First-principles data

DFT-PBEsol predicts that Co2NiSi3P6 in C2 (biaxially strained by +1.2% in the (010) plane) (remark: without LO-TO splitting) has a highest optical phonon frequency at Γ of 517 1/cm.
DFT-HSE06 gives MgAgBr3 in R-3 a calculated band gap of 3.93 eV.